First-principles data

Crystal, System, Theory, Remark, Result
near-interface oxygen vacancy in a-Al2O3/a-InGa3Zn2O8, "z = 4.0 Å into a-Al2O3 (z = 0 at interface 2), bonding neighbors: 3 Al", HSE06 hybrid DFT, one site in one model; one charge is only metastable; the defect moves or rebonds away from this site; a lower structure may be missing; this method missed its lab check; includes rebonding, "Franck–Condon (vertical) transition level from charge +1 to +2, above E_v of a-InGa3Zn2O8 0.47 eV; mass-weighted structural difference between the equilibrium geometries in charge states +2 and +1 18.1 amu^½ Å"
near-interfacial H_i defect in an a-HfO2/a-InGa3Zn2O8 stack, "3.4 Å from interface 2 in a-HfO2, bonded to 1 O for q = +1 and to 2 Hf for q = -1", HSE06 hybrid DFT, one site in one model; a metastable level; this method missed its lab check, "Franck–Condon (vertical) transition level from charge -1 to 0, above E_v of a-InGa3Zn2O8 0.38 eV; E_relax after vertical transition (-1 → 0) 1.65 eV; mass-weighted structural difference between the equilibrium geometries in charge states 0 and -1 5.4 amu^½ Å"